- intermetallic AgPd₆AuSn₄ (space group #12): PET-OMAD-S (machine-learned potential) (remark: without LO-TO splitting) highest optical phonon frequency at Γ 187 1/cm
- SnSi5 (space group Imm2): DFT (LDA) (remark: without LO-TO splitting) highest optical phonon frequency at Γ 507 1/cm
- Pb₄Bi₂PN (space group #38): PET-MAD-S 1.6 (machine-learned potential) (remark: without LO-TO splitting) highest optical phonon frequency at Γ 306 1/cm
- SiGe3 (space group P-4m2), +3.6% biaxial strain in the (001) plane: SevenNet-l3i5 (machine-learned potential) (remark: without LO-TO splitting) highest optical phonon frequency at Γ 323 1/cm